r2SCAN+rVV10//rev-vdW-DF2 run on *CH3C(C)CH2 + *O → *CH3C(C)CH + *OH on W(110) (remark: the same calculation in rev-vdW-DF2 missed its lab check) finished: activation barrier with respect to the separately adsorbed reactants = 1.32 eV
transition-state theory on RPBE with r2SCAN+rVV10's prefactor run on a single Ti adatom at a close-packed step of Cu(100) (remark: the same calculation in r2SCAN+rVV10 missed its lab check on barriers) finished: k_terrace per path for hopping (T = 25 °C) = 69000 s⁻¹, k_terrace per path for hopping (T = 100 °C) = 2.4e+06 s⁻¹, k_terrace per path for hopping (T = 250 °C) = 1.4e+08 s⁻¹, k_terrace per path for hopping (T = 400 °C) = 1.3e+09 s⁻¹
ωB97M-V//r2SCAN+rVV10 run on amorphous HfO2 film surface with an areal OH density of 6.7/nm², reaction [C2H5S]* + HfCl4 → Cl* + [C2H5S]HfCl3 at a full inhibitor layer of ethanethiol (bound by EtSH + OH* → C2H5S* + H2O; 3.3 per nm²), less one molecule per cell,, supercell area of 1.19 nm² (remark: not checked against measurements; from a constrained structure, not a true saddle; one patch of a glass that a learned potential made; the true top may be higher) finished: apparent activation energy relative to the separated reactants = -1.13 eV, activation barrier from the adsorbed state = 1.21 eV
DD-r2SCAN run on β-Si3N4 in P63/m, Au on Si's site, net spin 2 μB at charge +1 and 1 μB at charge 0 (remark: the spin is unsure; such barriers missed their lab check, and real ones can be far lower) finished: classical barrier to hole trapping by the defect in charge state 0, from configuration-coordinate curves = 0.04 eV, Marcus barrier for hole capture in charge state 0 = 0.02 eV
r2SCAN+rVV10 with HSE06 band edges run on alpha-GeTe in R3m, Sb on Te's site, in the growth that favours it most, with chemical potentials relative to the elements of -0.28 eV for Sb and -0.08 eV for Te (remark: not checked against measurements) finished: defect formation energy of the -1 charge state for EF at the valence band edge = 0.88 eV, formation energy for EF in the middle of the band gap = 0.52 eV
harmonic transition-state theory on r2SCAN+rVV10//rev-vdW-DF2 run on the reaction acac* + NH3* → Hacac* + NH2* on Ru(10-11), Hacac: acetylacetone (enol), acac: acetylacetonate (remark: the same calculation in rev-vdW-DF2 missed its lab check on barriers) finished: log10(kf/s⁻¹) at 200 °C, per site at unit coverages = -1.0, log10(kf/s⁻¹) at 300 °C, per site at unit coverages = 1.3, log10(kf/s⁻¹) at 400 °C, per site at unit coverages = 2.9, log10(k_rev/s⁻¹) at 300 °C, per site at unit coverages = 6.4
LAK run on NaIrO3 in Cmcm, r2SCAN structure, axes a < c < b finished: (ρ₀λ)_a, constant mean free path = 8.40 ×10⁻¹⁶ Ω m², ρ₀λ product along b (constant mean free path approximation) = 927 ×10⁻¹⁶ Ω m², product of bulk resistivity and electron mean free path for current along c, with constant mean free path = 14.8 ×10⁻¹⁶ Ω m², resistivity times electron mean free path (same λ for all states, from the directional mean of the conductivity) = 16.0 ×10⁻¹⁶ Ω m²
r2SCAN ΔSCF on r2SCAN+rVV10 geometries run on O-covered Mo(110) (0.50 ML, threefold sites, 2×1), surface Mo atom (bonded to 2 H, O and 10 Mo; 1.1 Å below the adsorbate-free surface's top heavy atom) beside the adsorbed product of the step H2 → H* + H* (H2 dissociates at a bond to H), adsorption density 0.89 nm⁻² (remark: the product may have lower forms) finished: Fermi-referenced Mo 3d5/2 XPS binding energy calibrated to a single measured peak = 228.16 eV, Mo 3d5/2 binding energy shift relative to the substrate peak = 0.26 eV, Mo 3d5/2 XPS shift due to initial-state effects, measured from the substrate's own peak = 0.36 eV, relaxation contribution to the Mo 3d5/2 chemical shift with respect to the substrate peak = -0.10 eV